Computed values

| Formula | Symmetry | System | Functional | Remark | Cell volume per atom [A^3/atom] |
|---|---|---|---|---|---|
| S4Te2Ti3 | P-3m1 | - | rev-vdW-DF2 | - | 21.4 |
| As6BiK3Se12 | P-3 | [1-100] axis strained uniaxially by +2% | PET-OMAD-S+D3(BJ) (machine-learned potential) | - | 25.6 |
| Hf3NTa | Pm-3m | - | DFT (r2SCAN) | - | 17.4 |
| ordered In0.5Ga0.5Te | I222 | - | DFT-PBEsol | - | 28.4 |
| La2Pt5Si2 | P4/mmm | - | HSEsol | - | 18.1 |
| MnNiPd2 | P4/mmm | - | r²SCAN+rVV10 | not the ground state | 13.8 |
| ordered CdS0.5Te0.5 | Amm2 | - | rev-vdW-DF2 | - | 26.0 |
| GeHf2O8Ti | Cmmm | - | DFT (r2SCAN) | - | 11.2 |
| AsLiMnO | Pmma | - | BEEF-vdW | - | 14.5 |
| MoNb2O8 | C2/m | - | PET-OMAD-S (machine-learned potential) | - | 13.8 |
| C3H3IN2O3 | P2_1/m | 4.5 GPa | rVV10 | - | 10.5 |
| AsGaIn4N4 | I-4m2 | - | DFT-PBEsol | - | 16.6 |
| CaCl6CsSb | P312 | - | DFT (LDA) | doubtful: it relaxed to a cell whose proportions differ from the given one's by over 8% | 31.3 |
| CuN4Sr8 | R-3m | - | N12 | - | 27.6 |
| Al3CuIrNiY3 | P-62m | - | DFT (r2SCAN) | - | 18.9 |
| Al2As2In3P3 | R3m | - | GFN1-xTB (tight binding) | - | 24.5 |